Within HISS, V2TiMoS8 (space group No. 25) is found to have a magnetization M of 0.2 μB per atom.
Within GGA-PBEsol, VAu3 (space group No. 221) (noncollinear tetrahedral spin configuration) is found to have a magnetization M of 0.0 μB per atom.